DFT results

When MoCl5 adsorbed on a full inhibitor layer of (dimethylamino)trimethylsilane (bound by SiMe3(NMe2) → SiC3H9* + C2H6N*; 1.1 per nm²), less one molecule per cell, on Mo(110) with a (2×1) overlayer of 0.5 ML O in threefold hollow sites (1.82 nm² surface unit cell) is calculated with transition-state theory on r2SCAN+rVV10 (remark: not checked against measurements; with estimated vibrations), the Arrhenius activation energy of molecular desorption (400 °C) is 2.86 eV, the log10 of the prefactor of molecular desorption in s⁻¹ (400 °C) is 17.7, the log10 of the rate constant of molecular desorption in s⁻¹ (250 °C) is -9.9, the log10 of the rate constant of molecular desorption in s⁻¹ (400 °C) is -3.7 and the log10 of the rate constant of molecular desorption in s⁻¹ (550 °C) is 0.2.
When the reaction [C8H17O3P]H* + HfCp(NMe2)3 → [C8H17O3P]Hf(C5H5)(NMe2)2* + HNMe2 (HfCp(NMe2)3 = (cyclopentadienyl)tris(dimethylamido)hafnium) at a full inhibitor layer of octylphosphonic acid (bound by OctPO3H2 + OH* → PC8H17O3* + H* + H2O; 5.0 per nm²), less one molecule per cell, on amorphous HfO2 with 6.7 OH per nm² (1.19 nm² cell) is calculated with HSE06-D3(BJ)//r2SCAN+rVV10 (remark: not checked against measurements; from a constrained structure, not a true saddle; one patch of a glass that a learned potential made; the reference layer relaxed to a lower form), the transition-state energy (relative to the separated reactants) is 4.31 eV and the activation barrier (from the adsorbed state) is 5.05 eV.
We ran transition-state theory on ωB97M-V//r2SCAN+rVV10 on H2 adsorbed on β-Si3N4(0001) with 6.0 OH and 6.0 NH per nm², carrying the product of O-H* + Ru(cymene)(chd) → O-Ru(cymene)(chd·H)* (1.50 nm² surface unit cell) (remark: not checked against measurements; the slab has a lower form) and found that its log10 of the rate constant of molecular desorption in s⁻¹ (150 °C) is 12.9, its log10 of the rate constant of molecular desorption in s⁻¹ (250 °C) is 13.0, its log10 of the rate constant of molecular desorption in s⁻¹ (350 °C) is 13.0 and its log10 of the rate constant of molecular desorption in s⁻¹ (450 °C) is 13.0.
When the reaction HfCl4 → HfCl3* + Cl* at a full inhibitor layer of p-toluidine (bound by toluidine → C7H8N* + ½ H2; 1.9 per nm²) on bare Ru(0001) (1.57 nm² cell) is calculated with rev-vdW-DF2//r2SCAN+rVV10 (remark: not checked against measurements; the inhibitors move aside, over an unknown barrier), the reaction energy (from the separated reactants to the adsorbed products) is -1.08 eV.
We ran optB88-vdW//r2SCAN+rVV10 on the reaction Ru(tmm)(CO)3 → Ru(tmm)(CO)2* + CO* (Ru(tmm)(CO)3 = tricarbonyl(trimethylenemethane)ruthenium) at a full inhibitor layer of 1,2-ethanedithiol (bound by ethanedithiol → C2H5S2* + ½ H2; 3.4 per nm²), less one molecule per cell, on bare TiN(100) (1.78 nm² cell) (remark: not checked against measurements; from a constrained structure, not a true saddle; its electronic state is in doubt; the reference layer relaxed to a lower form; the top may be a constrained point on the way into the layer) and found that its transition-state energy (relative to the separated reactants) is 0.20 eV, its activation barrier (from the adsorbed state) is 1.21 eV and its shift of the transition-state energy by the inhibitor (inhibited less uninhibited surface, each at its best site) is 0.78 eV.
When the reaction Ru(tmm)(CO)3 → C7H5O3Ru* + H* (by C-H scission, on the surface's metal atoms; Ru(tmm)(CO)3 = tricarbonyl(trimethylenemethane)ruthenium) on W(110) with a (2×1) overlayer of 0.5 ML O in threefold hollow sites (1.13 nm² surface unit cell) is calculated with rev-vdW-DF2//r2SCAN+rVV10 (remark: r2SCAN+rVV10 missed its lab check on barriers; a structure isn't fully relaxed; the saddle may be that of another motion), the transition-state energy (relative to the separated reactants) is 0.22 eV.
When (ethylcyclopentadienyl)(pyrrolyl)ruthenium adsorbed on a full inhibitor layer of (dimethylamino)trimethylsilane (bound by SiMe3(NMe2) + H* → SiC3H9* + C2H7N; 2.8 per nm²), less one molecule per cell, on amorphous SiO2 with 4.1 OH per nm² (1.45 nm² cell, gas at 10 Pa) is calculated with transition-state theory on rev-vdW-DF2//r2SCAN+rVV10 (remark: not checked against measurements; one patch of a glass that a learned potential made; the slab has a lower form; with estimated vibrations), the log10 of the equilibrium fractional coverage by the intact molecule, ignoring reactions (250 °C) is -8.7.
We ran transition-state theory on rev-vdW-DF2//r2SCAN+rVV10 (no better than guessing on published processes) on the initial uptake of bis(cyclopentadienyl)ruthenium with no inhibitor on Ru(0001) surface with complete fcc-hollow H coverage against amorphous SiO₂ with an OH density of 4.1 nm⁻² (at 10 Pa precursor) (remark: this method missed its lab check on sticking probabilities; first steps on ideal surfaces, not a film's selectivity; one patch of a glass that a learned potential made; the slab has a lower form; this approach missed its lab check on selectivity; uptake on H-covered Ru may be too high) and found that its log10 of the uptake rate on H-covered Ru over that on SiO2 (150 °C) is 3.8, its log10 of the uptake rate on H-covered Ru over that on SiO2 (250 °C) is 2.3 and its log10 of the uptake rate on H-covered Ru over that on SiO2 (350 °C) is 1.3.